Calculated properties

PdAu (space group P4/nmm), (100) surface, 5.7 Å film
functional: DFT-PBE
mean density of states in a window of roughly ±0.2 eV centred on E_F: 1.190 states/eV per atom

(010)-oriented Zr3WRu2Si3 surface (space group Amm2, orthorhombic), thickness t = 5.9 Å
functional: BLYP
mean density of states in a window of roughly ±0.2 eV centred on E_F: 0.940 states/eV per atom

CaGaN (space group P4/nmm, tetragonal)
functional: DFT-PBEsol
mean density of states in a window of roughly ±0.2 eV centred on E_F: 0.146 states/eV per atom

ordered Ta0.5Nb0.5N (space group Imm2, orthorhombic)
functional: DFT (LDA)
mean density of states in a window of roughly ±0.2 eV centred on E_F: 0.077 states/eV per atom

(010)-oriented PtNiSi2 surface (space group Pmn2_1, orthorhombic), thickness t = 5.4 Å
functional: DFT-PBE
mean density of states in a window of roughly ±0.2 eV centred on E_F: 0.643 states/eV per atom

TaWN2 (space group P3m1), (11-20) surface, 4.5 Å film
functional: DFT (LDA)
mean density of states in a window of roughly ±0.2 eV centred on E_F: 0.373 states/eV per atom

Ta2NbCN2 (space group Amm2), (010) surface, 4.6 Å film
functional: DFT-PBEsol
mean density of states in a window of roughly ±0.2 eV centred on E_F: 0.987 states/eV per atom

(100)-oriented lutetium nickel borocarbide surface (space group I4/mmm, tetragonal), thickness t = 5.1 Å
functional: DFT (LDA)
mean density of states in a window of roughly ±0.2 eV centred on E_F: 0.490 states/eV per atom